Calculated properties

According to DFT (r2SCAN), Re substituting for Lu in M-type LuTaO4 (space group C2/c) (1 in 4) has an energy of substitution of 9.88 eV.
According to DFT (PBEsol), Mn substituting for Co (site 3 of 3) in Fe6Co5Pd (space group P-3m1) (1 in 15) has an energy of substitution of 0.43 eV.
At the r²SCAN+SOC level, Ca substituting for Mg in NaMgSb (space group P4/nmm) (1 in 16) (remark: doubtful: it includes the strain energy of another functional's geometry) shows an energy of substitution of -0.41 eV.
At the vdW-DF2 level, tantalum on the platinum site (Ta(Pt)) in trigonal Al3 Pt2 (space group P-3m1) (1 in 18) (remark: doubtful: it includes the strain energy of another functional's geometry) shows an energy of substitution of 4.01 eV.